With GGA-PBEsol, we obtain for a neutral vacant Yb site in C15 YbPt2 (supercell of 24 atoms) an electronic density of states near the Fermi level (within about 0.4 eV) of 0.528 states/eV per atom.

With GGA-PBEsol, we obtain for a neutral vacant Cd site (next to 2 Cl and 4 O) in monoclinic Cd5B3O9Cl (Cm, monoclinic) (supercell of 36 atoms) a M_tot per cell of 2 μB and a maximum site-projected spin moment of 0.113 μB.

With r2SCAN+SOC, we obtain for a (11-20) slab of rhombohedral ordered Ba0.5Sr0.5F (R-3m, rhombohedral) (11.0 Å thick) an E_surf of 0.41 J/m^2.

Calculations on a neutral Mg-on-Pd antisite defect in hexagonal Mg3Pd (P63cm, hexagonal) (supercell of 24 atoms) with r²SCAN yield an electronic density of states near the Fermi level (within about 0.4 eV) of 0.380 states/eV per atom.

Calculations on Co incorporated on the Cr sublattice in monoclinic Na2ScCrO4 (P2/m, monoclinic) (1 in every 4 substituted) with GGA-PBEsol (remark: doubtful) yield a calculated maximum gap around the Fermi energy of 0.688 eV.

Calculations on Pb incorporated on the Al sublattice (next to 4 P) in orthorhombic Al4NP3 (Amm2, orthorhombic) (1 in every 24 substituted) with r2SCAN+SOC (remark: doubtful) yield a ΔE_sub of 3.02 eV.

With r²SCAN, we obtain for Hf4O5 (I4/m) an electronic density of states near the Fermi level (within about 0.4 eV) of 0.300 states/eV per atom.

With MACE-MPA-0 (machine-learned potential), we obtain for cubic TiCoNiGa (F-43m, cubic) a compression modulus of 178 GPa.